Computed values

Crystal & Space group & Functional & Remark & Result \\
\hline
KCrP2Se7 & C2 & r2SCAN & - & largest atomic moment 2.86 μB; magnetisation 0.00 T; lead of parallel spins over the best other order -5 meV per magnetic atom \\
Cs$_{2}$CoAuF$_{6}$ & I4/mmm & r²SCAN+U & - & largest atomic moment 1.90 μB; magnetisation 0.13 T; lead of parallel spins over the best other order 3 meV per magnetic atom \\
Pr$_{5}$Fe$_{2}$B$_{6}$ & R$\bar{3}$m & PBE & 4f moments left out & largest atomic moment 0.36 μB; magnetisation 0.03 T; size of the spin polarisation at Fermi level 13 %; lead of parallel spins over the best other order 3 meV per magnetic atom \\
K$_{4}$V$_{5}$O$_{14}$ & C2 & r²SCAN+rVV10 & the magnetic order is undecided & largest atomic moment 0.61 μB; magnetisation 0.03 T \\
Y$_{2}$MnCrO$_{6}$ & P2$_{1}$/c & r²SCAN+U & - & largest atomic moment 3.30 μB; magnetisation 0.00 T; lead of parallel spins over the best other order -4 meV per magnetic atom \\
Eu$_{2}$OI$_{2}$ & Ibam & r2SCAN & the magnetic order is undecided & largest atomic moment 6.68 μB; magnetisation 1.06 T; size of the spin polarisation at Fermi level 100 %; lead of parallel spins over the best other order 2 meV per magnetic atom \\
Sr$_{2}$FeTiO$_{6}$ & Fm$\bar{3}$m & r²SCAN+U & - & largest atomic moment 3.55 μB; magnetisation 0.00 T; size of the spin polarisation at Fermi level 0.0 %; lead of parallel spins over the best other order -16 meV per magnetic atom \\
K2Fe7O11 & P1 & r²SCAN+U & - & largest atomic moment 3.82 μB; magnetisation 0.16 T; lead of parallel spins over the best other order -196 meV per magnetic atom \\
Mn$_{4}$CrS$_{5}$ & C222$_{1}$ & r²SCAN+rVV10 & - & largest atomic moment 4.13 μB; magnetisation 0.00 T; lead of parallel spins over the best other order -184 meV per magnetic atom \\
Co$_{2}$O(PO$_{4}$) & I4$_{1}$/amd & r²SCAN+U & - & largest atomic moment 2.59 μB; magnetisation 0.00 T; size of the spin polarisation at Fermi level 0.0 %; lead of parallel spins over the best other order -25 meV per magnetic atom \\
Mg$_{5}$Mn$_{2}$O$_{7}$ & I4/mmm & r2SCAN & - & largest atomic moment 4.10 μB; magnetisation 0.00 T; lead of parallel spins over the best other order -112 meV per magnetic atom \\
KNaU$_{2}$O$_{6}$ & Pmc2$_{1}$ & r²SCAN+U & - & largest atomic moment 0.92 μB; magnetisation 0.00 T; lead of parallel spins over the best other order -13 meV per magnetic atom \\
Ni$_{2}$CoGaSe$_{4}$ & P1 & r2SCAN & - & largest atomic moment 2.18 μB; magnetisation 0.00 T; size of the spin polarisation at Fermi level 100 % \\
Mn2Co2RhAs & P-3m1 & r2SCAN & - & largest atomic moment 3.50 μB; magnetisation 1.55 T; size of the spin polarisation at Fermi level 100 %; lead of parallel spins over the best other order 114 meV per magnetic atom \\
CsRuO3 & Pbcm, orthorhombic & r2SCAN & - & largest atomic moment 1.28 μB; magnetisation 0.34 T \\
YFe$_{4}$Si$_{2}$ & Pnnm & PBE & - & largest atomic moment 1.79 μB; magnetisation 0.00 T; size of the spin polarisation at Fermi level 0.0 %; lead of parallel spins over the best other order -41 meV per magnetic atom \\